Calculated properties

| Compound | Case | Functional | Remark | Result |
|---|---|---|---|---|
| hydroxyl-terminated monoclinic HfO2 (-111) (terminal OH: 2.3 nm⁻², bridging OH: 2.3 nm⁻², H2O: 2.3 nm⁻²) | O atom (bonded to Ru; one of 2 alike) of intact adsorbed RuO4, adsorbate coverage of 0.76 per nm² | r2SCAN on r2SCAN+rVV10 geometries | a bond of the surface opens | ground-state Bader charge of O -0.56 e; range (max − min) of O 1s shifts over like atoms in the initial-state approximation 0.07 eV |
| hydroxylated hexagonal La2O3(0001), with 10.0 OH per nm² | surface O atom (bonded to 2 La, and to Zr of the adsorbate; 0.2 Å below the adsorbate-free surface's top heavy atom) beside the adsorbed product of the step O-H* + Zr(NEtMe)4 → O-Zr(NEtMe)3* + HNEtMe, coverage 0.83 per nm² | r2SCAN on r2SCAN+rVV10 geometries | one of several forms of this termination; the surface is metastable, as it has a lower form; the product may have lower forms; a little less sure, as it converged slowly | Bader charge on O in the core-hole state, including the charge of the hole -0.80 e |
| OH-terminated m-ZrO2(-111) (4.5 bridging OH nm⁻²) | O atom (in C9H17N2O3Zr; bonded to H and O; accepting an H bond from O, donating an H bond to O) of the adsorbed product of the step O-Zr(C5H5)(NMe2)2* + O3 → O-Zr(C5H5)(NMe2)(NMeCH2-OOOH)* (earlier: ZrCp(NMe2)3 binds at O-H and loses NMe2 as HNMe2), adsorbate coverage of 0.75 per nm² | r2SCAN on r2SCAN+rVV10 geometries | the product may have lower forms | ground-state Bader charge of O -0.65 e |
| hydroxylated β-Ga2O3(010) at a terminal OH coverage of 5.8 nm⁻² and a bridging OH coverage of 5.8 nm⁻² | surface O atom (bonded to Ga, and to Mo of the adsorbate; 1.7 Å below the adsorbate-free surface's top heavy atom) beside intact adsorbed MoF6, adsorbate coverage of 0.73 per nm² | r2SCAN on r2SCAN+rVV10 geometries | at best metastable, as a reacted form is lower; a bond of the surface opens | ground-state Bader charge of O -1.02 e |
| hydroxyl-terminated alpha-Al2O3(0001) with 5.1 terminal and 5.1 bridging OH groups per square nanometer | O atom (bonded to C, and to Al of the surface) of intact adsorbed acetylacetone (enol), adsorbate coverage of 0.73 per nm² | r2SCAN on r2SCAN+rVV10 geometries | a bond of the surface opens | ground-state Bader charge of O -1.33 e; Bader charge on O in the core-hole state, including the charge of the hole -0.78 e; increase in the adsorbate's Bader electron population with the core hole (an overestimate of the charge transfer) 0.13 |